According to r2SCAN+rVV10, InMe3 adsorbed on bare α-Al2O3(0001) (coverage 0.73 per nm², reacted: split into InCH3 (on O) and 2 × CH3 (on Al), 2 In-C bonds opened) (remark: not checked against measurements; other products may be lower) has a reactive adsorption energy from the gas (negative if exothermic) of -3.33 eV.
At the ωB97M-V//r2SCAN+rVV10 level, Al(NMe2)3 adsorbed on Si0.5Ge0.5(100)-(2×1), with one H on each dimer atom (coverage 0.82 per nm², reacted: 1 of its N on 1 Si, its Al on 1 Ge, inserted into a surface bond, and in the surface 1 Ge-Si bond opened) (remark: not checked against measurements; one random arrangement of the alloy; counts from the monomer, though the vapour can be largely dimers; other products may be lower) shows a reactive adsorption energy from the gas (negative if exothermic) of -1.18 eV.
At the r2SCAN+rVV10 level, HfCl₄ adsorbed on bare Ti-terminated TiN(111) (coverage 1.08 per nm², reacted: split into HfCl3 (on Ti) and Cl (on Ti), 1 Hf-Cl bond opened) (remark: this method missed its lab check; the slab's magnetism is unchecked; the slab's magnetism is probably much exaggerated; other products may be lower) shows a reactive adsorption energy from the gas (negative if exothermic) of -4.28 eV.
At the rev-vdW-DF2//r2SCAN+rVV10 level, EtSH/AlN(101̄0) (clean surface) (coverage 1.08 per nm², reacted: split into C2H5S (on Al) and H (on N), 1 S-H bond opened) (remark: not checked against measurements; other products may be lower) shows a reactive adsorption energy from the gas (negative if exothermic) of -2.91 eV.
According to ωB97M-V//r2SCAN+rVV10, WCl₆ adsorbate on a bare m-ZrO₂(1̄11) slab (coverage 0.75 per nm², reacted: split into WCl5 (on O and Zr) and Cl (on Zr), 1 W-Cl bond opened) (remark: not checked against measurements; other products may be lower) has a reactive adsorption energy from the gas (negative if exothermic) of -3.83 eV.
According to ωB97M-V//r2SCAN+rVV10, Si₂Cl₆ on the unhydroxylated, clean rutile TiO₂(110) slab (coverage 0.87 per nm², reacted: split into Si2Cl4 (on O) and 2 × Cl (on Ti), 2 Si-Cl bonds opened) (remark: not checked against measurements; depends on the slab's thickness; other products may be lower) has a reactive adsorption energy from the gas (negative if exothermic) of -3.47 eV.
According to r2SCAN+rVV10, SiF₂ on Si(100)-(2×1) bearing an OH–H pair on every dimer in the same-side (non-alternating) arrangement along the row (coverage 0.85 per nm², reacted: SiOHF2 (with OH from the surface, on Si)) (remark: not checked against measurements; other products may be lower) has a reactive adsorption energy from the gas (negative if exothermic) of -2.67 eV.
According to RPBE-D3//r2SCAN+rVV10, benzaldehyde adsorbed on amorphous SiO2 with 4.1 Si-CH3 per nm² (coverage 0.69 per nm², reacted: C8H9O (with CH3 from the surface, on Si)) (remark: not checked against measurements; one small patch, and a learned potential made the glass; other products may be lower) has a reactive adsorption energy from the gas (negative if exothermic) of -1.53 eV.
According to r2SCAN+rVV10, ClF₃ over fluorinated m-HfO₂(001) (7.6 F_br per nm²) (coverage 0.95 per nm², reacted: split into F2Cl (on O) and F (on Hf), 1 Cl-F bond opened) (remark: not checked against measurements; one of several forms of this termination; the surface is metastable, as it has a lower form; other products may be lower) has a reactive adsorption energy from the gas (negative if exothermic) of -1.83 eV.
At the r2SCAN+rVV10 level, GaMe3 adsorbed on bare amorphous InGaZnO4 (coverage 0.86 per nm², reacted: split into GaC2H6 (on O) and CH3 (on Ga), 1 Ga-C bond opened) (remark: not checked against measurements; one small patch, and a learned potential made the glass; other products may be lower) shows a reactive adsorption energy from the gas (negative if exothermic) of -2.74 eV.
At the r2SCAN+rVV10 level, HF adsorbed on GaN(0001) with NH₂ on 3/4 of the top Ga atoms and NH₃ on the remaining 1/4 (coverage 0.95 per nm², reacted: split into F (on Ga) and H (on N), 1 F-H bond opened) (remark: not checked against measurements; the slab has an unscreened polarization field; other products may be lower) shows a reactive adsorption energy from the gas (negative if exothermic) of -1.44 eV.
At the vdW-DF2 level, (benzene)(1,3-cyclohexadiene)ruthenium adsorbed on Mo(110), with half a layer of O in threefold hollows (2×1) (coverage 0.89 per nm², reacted: split into RuC6H8 (on Mo and O) and C6H6 (unbound), 6 Ru-C bonds opened) (remark: not checked against measurements; other products may be lower) shows a reactive adsorption energy from the gas (negative if exothermic) of -2.29 eV.
At the rev-vdW-DF2 level, O₃ on θ-TaN(0001) carrying a complete NH overlayer in the lattice sites of the next N layer (coverage 1.12 per nm², reacted: split into O (on Ta) and O2H (with H from the surface, on Ta), 1 O-O bond opened) (remark: not checked against measurements; an idealized termination; other products may be lower) shows a reactive adsorption energy from the gas (negative if exothermic) of -4.67 eV.
At the HSE06-D3//r2SCAN+rVV10 level, SiH3(NMe2) adsorbed on Ge(100)-(2×1), with one Cl on each dimer atom (coverage 0.78 per nm², reacted: split into SiC2H8NCl (with Cl from the surface, unbound) and H (on Ge), 1 Si-H bond opened) (remark: not checked against measurements; other products may be lower) shows a reactive adsorption energy from the gas (negative if exothermic) of -0.93 eV.
At the rev-vdW-DF2 level, HBr adsorbed on bare C54-TiSi2(001) (coverage 0.64 per nm², reacted: split into Br (on Ti) and H (on Si and Ti), 1 Br-H bond opened) (remark: not checked against measurements; the thin slab distorts; the surface is metastable, as it has a lower form; other products may be lower) shows a reactive adsorption energy from the gas (negative if exothermic) of -2.34 eV.
According to r2SCAN+rVV10, InCl₃ adsorbed on the bare (111) facet of Ir (coverage 0.98 per nm², reacted: split into InCl2 (on Ir) and Cl (on Ir), 1 In-Cl bond opened) (remark: this method missed its lab check; counts from the monomer, though the vapour can be largely dimers; other products may be lower) has a reactive adsorption energy from the gas (negative if exothermic) of -3.03 eV.
At the rev-vdW-DF2//r2SCAN+rVV10 level, EtOH adsorbed on bare β-Si3N4(0001) (coverage 0.67 per nm², reacted: split into C2H5O (on Si) and H (on N), 1 O-H bond opened) (remark: not checked against measurements; the surface is metastable, as it has a lower form; other products may be lower) shows a reactive adsorption energy from the gas (negative if exothermic) of -3.73 eV.
At the r2SCAN+rVV10 level, Ti(NMe2)4 adsorbed on Ru(0001), with a full layer of H in fcc hollows (coverage 0.99 per nm², reacted: TiC8H25N4 (with H from the surface, unbound)) (remark: not checked against measurements; other products may be lower) shows a reactive adsorption energy from the gas (negative if exothermic) of -1.35 eV.